DFT results

With BEEF-vdW, we obtain for LaTaGe(100) surface in P4/nmm (10.1 Å film) a work function of 3.44 eV.